r2SCAN+rVV10 predicts that CrIr2O7 [P2_1/c, #14] has a crystallographic density Dx of 8.99 g/cm3, an energy above the convex hull of competing phases of 56 meV atom⁻¹, an E_coh per atom of 5.12 eV per atom and a DOS at the Fermi level of 0.37 per eV per atom. DFT-r2SCAN gives MgWAg2 [Fm-3m] a crystallographic density Dx of 10.13 g/cm3, an energy above the convex hull of competing phases of 842 meV atom⁻¹, an E_coh per atom of 3.13 eV per atom and a DOS at the Fermi level of 0.71 per eV per atom. r2SCAN+rVV10 gives Co2TaAl [Fm-3m, #225] a crystallographic density Dx of 10.50 g/cm3, an energy above the convex hull of competing phases of -102 meV atom⁻¹, an E_coh per atom of 6.01 eV per atom and a DOS at the Fermi level of 0.19 per eV per atom. r2SCAN+rVV10 predicts that YMg3AsP2 [P3m1, #156] has a crystallographic density Dx of 3.41 g/cm3, an energy above the convex hull of competing phases of 36 meV atom⁻¹, an E_coh per atom of 3.92 eV per atom and a DOS at the Fermi level of 0.04 per eV per atom. DFT-r2SCAN predicts that La2ReO5 [I4/m, #87] (ISPIN = 1) has a crystallographic density Dx of 7.49 g/cm3 and an E_coh per atom of 6.77 eV per atom. r2SCAN+rVV10 predicts that AgBi2GaO5 [P21] has a crystallographic density Dx of 7.96 g/cm3, an energy above the convex hull of competing phases of 115 meV atom⁻¹ and an E_coh per atom of 4.12 eV per atom. DFT-r2SCAN predicts that CrSi2N4 [Fd-3m] has a crystallographic density Dx of 4.41 g/cm3, an energy above the convex hull of competing phases of 335 meV atom⁻¹ and an E_coh per atom of 5.34 eV per atom. SCAN predicts that cesium strontium iodide [Cmcm, #63] has a crystallographic density Dx of 4.20 g/cm3. Experimentally, CsSrI3 (Cmcm) has a density of 4.25 g/cm³ (single crystal, Eu-doped).